Computed values

r2SCAN+rVV10 predicts that CoCp2 adsorbed on a free monolayer of h-BN (coverage 0.74 per nm², intact) has a min. nonbonded d(C···B), C in adsorbate, B in surface of 3.20 angstrom, a largest-magnitude change in Co-C bond length on adsorption (signed) of 0.063 angstrom and a largest Δd(C-C) on adsorption of -0.032 angstrom.